First-principles data

Within r2SCAN+rVV10 shifted to the HSE06 gap, monoclinic CrCsP2SeS6 (C2, monoclinic) is found to have a n_∞ of 2.26, a high-frequency dielectric constant ε_∞ of 5.10, a refractive index at a wavelength of 589 nm of 2.38, a long-wavelength birefringence of 0.216, a Δn at 589 nm of 0.280 and a V_d of 13.
C2H3O3PPb (R-3) was studied in r2SCAN+rVV10, where its formation energy per atom equals -0.98 eV atom⁻¹.
Within r2SCAN, monoclinic AlLaBaO4 (P21/m, monoclinic) is found to have a m*_DOS (electrons) of 2.1 m_0, an effective density of states in the conduction band at 300 K of 7.7e+19 cm⁻³, an energy separation to the next conduction band of 0.71 eV, a m_h of 2.5 m_0, a valence-band density-of-states effective mass of 4.8 m_0 and a VB effective density of states at 300 K of 2.6e+20 cm⁻³.
Within r2SCAN, Ca2ScRuO6 (P21/c) is found to have a Θ_CW of -217 K.
rhombohedral BiSm3Na4Se8 (R-3m, rhombohedral) was studied in r2SCAN+rVV10, where its average electron effective mass equals 0.66 m_0.
Within r2SCAN+rVV10, trigonal Gd2CI2 (P-3m1, trigonal) is found to have a hole effective mass in the ab plane of 0.73 m_0 and a m_h* along c of 3.8 m_0.
Within r2SCAN, monoclinic Co2NbB2 (P21/m, monoclinic) is found to have a bulk resistivity times mean free path along the axis where the product is largest of 19.0 ×10⁻¹⁶ Ω m².
rhombohedral BiTmCa2O6 (R3, rhombohedral) was studied in r2SCAN, where its hole effective mass in the ab plane equals 5.7 m_0 and its m_h* along c equals 6.4 m_0.
Au3SnBi (P21/c) was studied in r2SCAN, where its g(E_F) equals 0.37 per eV per atom.
Within r2SCAN+rVV10, Bi5CuS8 (F-43m) is found to have a per-atom electron population of the occupied Bi(6s) states of 2.0, a normalized first moment of the occupied Bi 6s projected density of states about the VBM of -10.21 eV, a per-atom electron population of the occupied Bi(6p) states of 2.2, a per-atom electron population of the occupied Cu(3d) states of 9.7, a normalized first moment of the occupied Cu 3d projected density of states about the VBM of -1.10 eV and a per-atom electron population of the occupied S(3p) states of 4.7.
Within r2SCAN, hexagonal Al3OsU2 (P63/mmc, hexagonal) is found to have a per-atom electron population of the occupied Al(3p) states of 2.0 and a normalized first moment of the occupied Al 3p projected density of states about E_F of -3.28 eV.
Within r2SCAN, orthorhombic Al3Zn5La2 (Ibam, orthorhombic) is found to have a formation energy per atom of -0.46 eV atom⁻¹.